DFT results

Within GGA-PBE, a (100)-oriented surface of cesium lead bromide CsPbBr3 [I4/mcm] (thickness t = 8.3 Å) is found to have an electron affinity of 3.49 eV. As measured, In2O3 (Ia-3) has an electron affinity of 4.5 eV. Within r²SCAN+D4, the (0001) surface of corundum-type In2O3 [R-3c] (7.3 Å film) is found to have an electron affinity of 4.60 eV.